First-principles data

formula  symmetry  system  theory  remark  result
α-cristobalite SiO₂(101) surface with 4.9 single silanol groups per nm²  -  band of the bend of OH bonded to In and Si (one mode per cell) at the reacting site before the step In-O-H* + HfCl4 → In-O-HfCl3* + HCl (earlier: InMe3 binds at O-H and loses Me as CH4, then H2O replaces the grafted group's Me with OH, releasing CH4 (twice)), cell area 1.6 nm²  DFT-PBEsol  such values missed their lab check in r2SCAN+rVV10  harm. freq. 1231 cm-1
bixbyite In2O3  Ia-3  Cr on In's site, charge +2, spin 1/2, on the In site with 6 O at a mean 2.19 Å, about C2 symmetry, nucleus: Cr with 6 O at 1.73 to 2.24 Å, part of the defect and with the most spin  DD-PBE0 on HSE06 geometries  not checked against measurements  ⁵³Cr quadrupole coupling constant -9.28 MHz
H₂O* dissociation to OH* + H* on CO/Mo(321) with 9.0 CO species/nm²  -  surface cell area 1.11 nm²  optB88-vdW//rev-vdW-DF2  the same calculation in rev-vdW-DF2 missed its lab check on clean surfaces' barriers; the layer has a lower arrangement that the search missed; the layer rearranges into a higher form than its reference, and a lower one may exist; the search may have missed a lower arrangement of the layer  difference in gas-referenced transition-state energy between the covered and clean surfaces (covered − clean) 0.35 eV
cubic Ni3 Si1  Pm3̄m, #221  palladium dopant on a silicon site  DFT (r2SCAN)  not checked against measurements  dissolution energy of Pd with elemental bulk Pd and Si as reference states 3.00 eV